Formula  Symmetry  Method  Theoretical energy band gap [eV]
SrO3  Aea2  hybrid DFT (HSE06)  4.48
FeBi2Te4  Pnma, no. 62  hybrid DFT (HSE06)  1.10